DFT results

HSE06 run on O vacancy with 2 F atoms added near the interface between SiO2 and the polar faces of GaN, interface 2 between GaN (N face, (000-1)) and amorphous SiO2, 1.4 Å into the SiO2 (remark: one site in one model; includes a wider rearrangement of the stack; not checked against measurements) finished: binding energy (positive if bound) relative to 2 separate atoms of interstitial F 4.2 Å into the amorphous SiO2 (Fermi level at the VBM of GaN) = 2.70 eV, binding energy (positive if bound) relative to 2 separate atoms of interstitial F 4.2 Å into the amorphous SiO2 (Fermi level at mid-gap of GaN) = 2.70 eV